With r2SCAN+rVV10, we obtain for an ordered AgGaTe1.5S0.5(11-1) slab in C2 (GaTe termination above Te and, on the other side, S termination above Ga) a mean specific surface energy of 0.43 J/m^2 and a mean tensile surface stress τ (in-plane average) of 0.7 N/m.
With r²SCAN, we obtain for an AgPtMg4La2(100) slab in Amm2 (LaAg termination above Mg and, on the other side, Mg termination above Mg and LaPt) a mean specific surface energy of 1.00 J/m^2 and a mean tensile surface stress τ (in-plane average) of 0.6 N/m.